Simulation summary

When the interchange of one B atom and one Ca atom in pentahydroborite (CaB2O(OH)6·2H2O) (charge: 0) is calculated with r²SCAN+rVV10 (remark: ends as another defect, in which an exchanged atom lies far from the site that it was given), the energy to exchange two nearby atoms is 3.24 eV.
When the interchange of one Ba atom and one Sn atom in Ba2CaSnSe4 (No. 10) (charge: 0) is calculated with r²SCAN+rVV10, the energy to exchange two nearby atoms is -0.33 eV.
When the interchange of one Ba atom and one Sn atom in antiperovskite Ba3SnO (No. 221) (charge: 0) is calculated with r²SCAN+rVV10, the energy to exchange two nearby atoms is 6.01 eV.
We ran r²SCAN+rVV10 on the interchange of one Ba atom and one Sb atom in Ba3SbBO3 (No. 194) (charge: 0) and found that its energy to exchange two nearby atoms is 9.39 eV.
We ran r2SCAN meta-GGA on O and Sc on each other's sites in Sc4O (Cmce) (charge: 0) (remark: ends as another defect, in which an exchanged atom lies far from the site that it was given) and found that its energy to exchange two nearby atoms is 4.80 eV.
When the interchange of one Cu atom and one Nb atom in NbPd9Cu2 (No. 123) (charge: 0) is calculated with r2SCAN meta-GGA, the energy to exchange two nearby atoms is -0.27 eV.
When Bi and Ta on each other's sites in Bi4Ta2O11 (P-1) (charge: 0) is calculated with r2SCAN meta-GGA, the energy to exchange two nearby atoms is 2.04 eV.
We ran r2SCAN meta-GGA on Sc and Sn on each other's sites in Sc2SnO2 (I4/mmm) (charge: 0) and found that its energy to exchange two nearby atoms is 5.82 eV.
We ran r2SCAN meta-GGA on the interchange of one Ca atom and one Sb atom in PbSb2O6-type calcium metaantimonate (charge: 0) and found that its energy to exchange two nearby atoms is 6.63 eV.
When Al and Ga on each other's sites in Ga3AlSb4 (P-43m) (charge: 0) is calculated with r²SCAN+rVV10, the energy to exchange two nearby atoms is -0.01 eV.
When the interchange of one Fe atom and one Li atom in lithium iron nitride (No. 72) (charge: 0) is calculated with r2SCAN meta-GGA, the energy to exchange two nearby atoms is 1.15 eV.
We ran r²SCAN+rVV10 on the interchange of one Te atom and one Zr atom in Zr5Te6 (No. 164) (charge: 0) (remark: ends as another defect, in which an exchanged atom lies far from the site that it was given) and found that its energy to exchange two nearby atoms is 3.29 eV.
When Ba and Ti on each other's sites in BaTiO3 (Amm2) (charge: 0) is calculated with r2SCAN meta-GGA (remark: ends as another defect, in which an exchanged atom lies far from the site that it was given), the energy to exchange two nearby atoms is 5.69 eV.
When the interchange of one Ru atom and one Sr atom in layered perovskite distrontium ruthenate (charge: 0) is calculated with r2SCAN meta-GGA (remark: ends as another defect, in which an exchanged atom lies far from the site that it was given), the energy to exchange two nearby atoms is 5.47 eV.
We ran r2SCAN meta-GGA on the interchange of one As atom and one Ca atom in CaAs2O6 (No. 162) (charge: 0) and found that its energy to exchange two nearby atoms is 8.32 eV.
We ran r2SCAN meta-GGA on the interchange of one Ge atom and one Si atom in Ni4Ge3Si (No. 11) (charge: 0) and found that its energy to exchange two nearby atoms is -0.03 eV.
We ran r2SCAN meta-GGA on the interchange of one Cu atom and one Zn atom in stannite-type CuZn2InSe4 (charge: 0) and found that its energy to exchange two nearby atoms is 0.21 eV.
We ran r2SCAN meta-GGA on the interchange of one Ba atom and one Mn atom in Ba2Mn3Sb2O2 (No. 139) (charge: 0) (remark: ends as another defect, in which an exchanged atom lies far from the site that it was given) and found that its energy to exchange two nearby atoms is 2.03 eV.
We ran r2SCAN meta-GGA on Hf and N on each other's sites in cubic Hf3N4 (I-43d) (charge: 0) (remark: ends as another defect, in which an exchanged atom lies far from the site that it was given) and found that its energy to exchange two nearby atoms is 16.36 eV.
We ran r2SCAN meta-GGA on the interchange of one Ca atom and one In atom in Ca2InN (No. 63) (charge: 0) and found that its energy to exchange two nearby atoms is 1.63 eV.
When the interchange of one Sr atom and one Zn atom in SrZn13 (No. 226) (charge: 0) is calculated with r2SCAN meta-GGA (remark: ends as another defect, in which an exchanged atom lies far from the site that it was given), the energy to exchange two nearby atoms is 2.42 eV.
We ran r²SCAN+rVV10 on the interchange of one Bi atom and one Sr atom in Sr4Bi2O (No. 107) (charge: 0) and found that its energy to exchange two nearby atoms is 7.22 eV.
When the interchange of one B atom and one Ni atom in Ni21Zn2B20 (No. 139) (charge: 0) is calculated with r2SCAN meta-GGA, the energy to exchange two nearby atoms is 1.47 eV.
We ran r2SCAN meta-GGA on the interchange of one Al atom and one Ca atom in C5A3 (pentacalcium trialuminate) (charge: 0) and found that its energy to exchange two nearby atoms is 2.10 eV.